Simulation summary

1. A15 Ti₃Au: rev-vdW-DF2 lattice parameter a 5.068 angstrom; vs measured: a = 5.097 Å (A15)